[HSE06@PBE] spinel Y2CaS4: computed Eg = 3.64 eV
[r²SCAN] HfTa2NbSi4 [Pmm2]: computed Eg = 0.00 eV